Simulation summary

1. gamma-magnesium orthosilicate: DFT (r2SCAN) ΔH_f -3.02 eV/atom; vs experiment: formation enthalpy -2127 kJ/mol (ringwoodite, 298 K)
2. Bi3SeS3 (P21/m): r²SCAN+rVV10 ΔH_f -0.31 eV/atom
3. NiGaV₃Se₈ (R3m, rhombohedral): DFT (r2SCAN) ΔH_f -0.79 eV/atom
4. double perovskite Ca₂MgTeO₆: DFT (r2SCAN) ΔH_f -2.55 eV/atom
5. K₂NaAlP₂ (Ibam, orthorhombic): r²SCAN+rVV10 ΔH_f -0.71 eV/atom
6. BaNbF₇ (P2₁/m, monoclinic): DFT (r2SCAN) ΔH_f -3.74 eV/atom
7. Ta₃B₄ (Immm, orthorhombic): DFT (r2SCAN) ΔH_f -0.83 eV/atom
8. ordered CdSe₀.₅S₀.₅ (P4̄m2, tetragonal): r²SCAN+rVV10 ΔH_f -0.75 eV/atom
9. Ce₃MgAlS₇ (P6₃, hexagonal): DFT (r2SCAN) ΔH_f -2.08 eV/atom
10. KPb2I5 (I4/mcm): r²SCAN+rVV10 ΔH_f -0.97 eV/atom
11. USbSe (P4/nmm, tetragonal): r²SCAN+rVV10 ΔH_f -1.19 eV/atom
12. Ca4AsPO (I4mm): DFT (r2SCAN) ΔH_f -1.93 eV/atom
13. Mg₇SiN₆ (Ibam, orthorhombic): DFT (r2SCAN) ΔH_f -0.97 eV/atom
14. BaFe(AsO₄)₂ (C2/m, monoclinic): r²SCAN+U ΔH_f -1.80 eV/atom
15. Ba₃Hf₂MoO₉ (C2/m, monoclinic): r²SCAN+U ΔH_f -3.37 eV/atom
16. rorisite (calcium fluorochloride) (P4/nmm, tetragonal): DFT (r2SCAN) ΔH_f -3.52 eV/atom
17. Na3CoO3 (P-1): r²SCAN+U ΔH_f -1.50 eV/atom
18. ordered BeTe₀.₇₅Se₀.₂₅ (P4̄m2, tetragonal): DFT (r2SCAN) ΔH_f -0.56 eV/atom
19. CsHS₂O₇ (P1̄, triclinic): DFT (r2SCAN) ΔH_f -1.52 eV/atom
20. CuGa5S8 (P-42m): DFT (r2SCAN) ΔH_f -0.78 eV/atom
21. MgV₃O₉ (C2/c, monoclinic): DFT (r2SCAN) ΔH_f -2.39 eV/atom
22. ordered Hf₀.₅Zr₀.₅C (P4/mmm, tetragonal): DFT (r2SCAN) ΔH_f -1.04 eV/atom
23. Ag2InGaTe2Se2 (C2): r²SCAN+rVV10 ΔH_f -0.40 eV/atom
24. LuWO₄ (P2/c, monoclinic): r²SCAN+U ΔH_f -2.95 eV/atom